Calculated properties

Task: estimate the PBEsol result for Cr8Co [I4/mmm] (+1.5% biaxial strain in the (001) plane).
Answer: N(E) within ~0.2 eV of E_F 1.002 states/eV per atom, spin polarization ratio near the Fermi energy 14.26 %, largest on-site spin moment 1.309 μ_B, strain energy 7.568 meV atom⁻¹ and direction-averaged in-plane stress σ_ip (positive for tension) 7.399 GPa

Task: estimate the r2SCAN+D3(BJ) result for HfTiVSe6 [Cm].
Answer: heat of formation -1.20 eV atom⁻¹

Q: What does HSE06 give for TiCr5Ga2 [P-4m2]?
A: The N(E) within ~0.2 eV of E_F is 0.349 states/eV per atom.

Q: What does HSE06 give for Mn2Co3Au3 [Pmmm] (on the lattice of Mn2Pd3Au3) (remark: doubtful: the cell isn't fully relaxed)?
A: The net magnetic moment μ is 1.86 μB/atom.

Q: What does SevenNet-0 (machine-learned potential) give for CePt₂Al₂ [P4/nmm]?
A: The heat of formation is -1.09 eV atom⁻¹.

Q: What does MS0 give for In₂Ga₅Bi₇ [R3m] (remark: doubtful: it includes the strain energy of another functional's geometry)?
A: The heat of formation is 0.02 eV atom⁻¹.

Task: estimate the PBEsol+DMFT result for Ti₂Cr₂C₃ [R-3m] (constrained to the Ti₂Mo₂C₃ lattice).
Answer: maximum long-time d-shell magnetic moment in the paramagnetic phase 1.130 μ_B, maximum equal-time d-shell moment 2.198 μ_B and m*/m_band 1.898

Q: What does r2SCAN+SOC give for Ba₄Mg₃Al [P4/mmm]?
A: The heat of formation is -0.06 eV atom⁻¹.

Task: estimate the vdW-DF2 result for CoPSiO [Pmc21].
Answer: net magnetic moment μ 0.34 μB/atom

Task: estimate the LDA result for ZrRuMnAl [F-43m] (uniaxial strain ε = +1.6% along [001]).
Answer: net magnetic moment μ 0.47 μB/atom

Q: What does MACE-MPA-0 (machine-learned potential) give for MnPd₃Zn₄ [P4/mmm] (biaxially strained by +2% in the (001) plane, cell otherwise fixed)?
A: The strain energy is 7.877 meV atom⁻¹ and the direction-averaged in-plane stress σ_ip (positive for tension) is 4.193 GPa.

Task: estimate the HSE06 result for La2AgAuO4 [P-1] (-1% uniaxial strain along [010]).
Answer: cell volume per atom 18.2 A^3/atom

Q: What does PBE0 give for Zr₃PtS₆Se₂ [P3m1]?
A: The theoretical direct gap E_g,dir is 2.445 eV.

Task: estimate the PBEsol result for SiGe [P6₃mc].
Answer: Debye temperature from elastic wave velocities 453.2 K

Task: estimate the PBEsol result for ZrTiC₂ [P-3m1].
Answer: bulk modulus K 247 GPa

Q: What does r2SCAN give for tungsten digermanide [I4/mmm] (+1.2% (110) biaxial strain)?
A: The lattice constant a is 3.336 angstrom, the lattice parameter c is 8.279 angstrom, the D_calc is 11.86 g/cm3, the average nearest-neighbour interatomic distance is 2.683 angstrom, the distance from germanium to the closest atom in its first coordination shell is 2.677 angstrom and the maximum first-shell Ge–neighbour separation r_max is 2.801 angstrom.
When WGe2 (β, MoSi2 type, I4/mmm) is measured, a = 3.32, c = 8.192 Å (synthesised at high pressure). When unstrained WGe2 (MoSi2 type, I4/mmm) is measured, the density is 12.1 g/cm³ (X-ray density, Ge-rich limit of homogeneity range, X-ray powder diffraction).

Q: What does PBEsol give for AgCu2Bi4 [R-3m]?
A: The N(E) within ~0.2 eV of E_F is 0.430 states/eV per atom.

Task: estimate the r2SCAN result for Co₄CuAl₅ [R-3m] (+3% (0001) biaxial strain).
Answer: lattice constant a 4.145 angstrom, lattice parameter c 24.44 angstrom, D_calc 5.949 g/cm3, average nearest-neighbour interatomic distance 2.415 angstrom, distance from cobalt to the closest atom in its first coordination shell 2.400 angstrom and maximum first-shell Co–neighbour separation r_max 2.914 angstrom

Task: estimate the HSE06 result for Mg₂AlBiO₆ [R3] (+1.6% (0001) biaxial strain) (remark: doubtful).
Answer: hole effective mass m_h* harmonically averaged over directions 1.892 m_0

Task: estimate the MACE-MPA-0 (machine-learned potential) result for Pb3Cd2Se5 [R-3m] (remark: without LO-TO splitting).
Answer: highest phonon wavenumber at q = 0 (without LO–TO splitting) 156 1/cm

Task: estimate the r2SCAN result for Mn2FeCoNi2 [P3m1].
Answer: D_calc 7.917 g/cm3, average nearest-neighbour interatomic distance 2.460 angstrom, lattice constant a 4.030 angstrom, lattice parameter c 5.100 angstrom and ⟨d_NN⟩ (Co site, 14-fold coordination) 2.659 angstrom

Task: estimate the r2SCAN result for BaSrAl₄S₈ [C222] (-1% (100) biaxial strain).
Answer: strain energy 1.262 meV atom⁻¹ and direction-averaged in-plane stress σ_ip (positive for tension) -0.774 GPa

Task: estimate the rev-vdW-DF2 result for HfSn2Se6 [R-3] (+1% biaxial strain in the (0001) plane).
Answer: N(E) within ~0.2 eV of E_F 0.262 states/eV per atom, strain energy 1.505 meV atom⁻¹ and direction-averaged in-plane stress σ_ip (positive for tension) 0.858 GPa

Task: estimate the r2SCAN result for YZnSn [P6₃/mmc].
Answer: cell volume per atom 22.5 A^3/atom